formula; symmetry; system; method; remark; result
TaNbMo8; Cmmm; +2% biaxial strain in the (001) plane, other dimensions held; BEEF-vdW; doubtful; D(E) averaged from about 0.2 eV below to about 0.2 eV above E_F 0.520 states/eV per atom
HfGe5N8; I-4; -; DFT-r2SCAN; doubtful; reciprocal of the direction-averaged inverse hole effective mass 1.110 m_e
CrPdFe2Ni2; Imm2; -; DFT-r2SCAN; not the ground state; calculated band gap 0.00 eV
LaPtAuIn intermetallic; R3m; -; DFT-PBEsol; -; lowest optical phonon frequency at Γ (imaginary shown as negative) 46.67 1/cm
TiV5Sn2 intermetallic; P-4m2; -; DFT-r2SCAN; -; "unit-cell parameter a 5.020 Å; c 4.907 Å; density ρ 7.251 g/cm³; average distance from each atom to its closest neighbor 2.510 Å"
Al5Sb3As2; Cm; +1.5% biaxial strain in the (001) plane; DFT-r2SCAN; -; lowest optical phonon frequency at Γ (imaginary shown as negative) 65.93 1/cm
Ti2Cu3Ag intermetallic; P-6m2; -; optB88-vdW; -; atomic volume 14.3 A^3/atom
beryllium cadmium telluride (BeCd2Te3); P3m1; -1.2% biaxial strain in the (0001) plane; DFT-r2SCAN; -; relative change in the (0001) interplanar spacing 0.792 %
hafnium nickel boride (HfNi2B2); I4/mmm; -; RPA@r²SCAN; -; heat of formation -0.60 eV/atom
yttrium tantalum arsenide (YTaAs); I4/mmm; -; BEEF-vdW; -; atomic volume 20.6 A^3/atom
Hf2Al intermetallic; I4/mmm; -; DFT (LDA); -; "D(E) averaged from about 0.2 eV below to about 0.2 eV above E_F 0.502 states/eV per atom; mean Fermi speed 5.042 10⁵ m/s; modulus of rigidity (Hill average) 40.77 GPa; modulus of elasticity (Hill average) 110.2 GPa; C11 158.6 GPa; C12 88.66 GPa"
HfMg4SiO8; F-43m; -; DFT-r2SCAN; -; heat of formation -3.11 eV/atom
Ti2ZnAl; P4/mmm; -; DFT (LDA); -; "D(E) averaged from about 0.2 eV below to about 0.2 eV above E_F 0.939 states/eV per atom; mean Fermi speed 2.830 10⁵ m/s"
SrHOBr; P63mc; -; DFT-PBEsol; -; incompressibility 37 GPa
cesium molybdenum fluoride (Cs2MoF5); P4/mmm; -; r²SCAN+D3(BJ)-ATM; not the ground state; electron effective mass m* 0.76 m_e
FeBiB2O6; R-3; on the lattice of YFeB2O6; HISS; -; net spin moment 0.50 μ_B/atom